formula, case, functional, remark, result
amorphous InGaZnO4 (cooled at 270 K/ps), "Zn atom (bonded to 4 O at 1.87 to 2.09 Å), defect-free, quenched sample 4", LAK on r²SCAN geometries, such values missed their lab check; a learned potential made the glass, ⁶⁷Zn NQCC (C_Q) 35.0 MHz
amorphous In-Zn mixed oxide with a molar In-to-Zn ratio of 1:3, "Zn atom (bonded to 4 O; 2.60 Å from the defect) at interstitial H (charge +1; as a hydroxyl; nearest metals Zn at 2.5 Å, In at 2.6 Å, Zn at 2.6 Å, Zn at 2.6 Å and Zn at 2.6 Å)", r²SCAN, such values missed their lab check; a learned potential made the glass, ⁶⁷Zn NQCC (C_Q) 24.0 MHz; η (EFG) 0.48
a-In–Ga–Zn–O with cation ratio In:Ga:Zn = 2:1:1, "Zn atom (bonded to 4 O; 3.84 Å from the defect) at an O vacancy holding one H (charge +1; as H on metal; the missing O was bonded to 2 Ga and 1 Zn; nearest metals Ga at 1.8 Å, Zn at 1.9 Å, Ga at 2.6 Å, Ga at 2.7 Å and Ga at 3.7 Å)", LAK on r²SCAN geometries, such values missed their lab check; a learned potential made the glass, ⁶⁷Zn NQCC (C_Q) 31.9 MHz
a-In–Ga–Zn–O with cation ratio In:Ga:Zn = 5:1:3, "Zn atom (bonded to 4 O; 3.96 Å from the defect) at interstitial H (charge -1; as H on metal; nearest metals Zn at 1.7 Å, Ga at 1.7 Å, Zn at 2.8 Å, Zn at 2.9 Å and Ga at 3.1 Å)", LAK on r²SCAN geometries, "such values missed their lab check; a learned potential made the glass; usually not the lowest form at this charge; includes a lasting rearrangement of the glass; the sign means little, as η is near 1", ⁶⁷Zn NQCC (C_Q) -16.3 MHz
amorphous In-Zn oxide (In:Zn = 1:1), "Zn atom (bonded to 5 O; 3.79 Å from the defect) at an O vacancy holding two H (charge +2; as one H on metal and a hydroxyl; the missing O was bonded to 3 In and 1 Zn; nearest metals Zn at 1.9 Å, In at 2.2 Å, In at 2.2 Å, In at 2.7 Å and Zn at 3.3 Å)", r²SCAN, such values missed their lab check; a learned potential made the glass; the structure isn't a minimum in HSE06, ⁶⁷Zn NQCC (C_Q) -16.5 MHz; η (EFG) 0.38
a-In–Ga–Zn–O with cation ratio In:Ga:Zn = 1:1:4, "Zn atom (bonded to 4 O at 1.91 to 2.07 Å), pristine, quenched model 3", r²SCAN, such values missed their lab check; a learned potential made the glass, ⁶⁷Zn NQCC (C_Q) -19.1 MHz; η (EFG) 0.69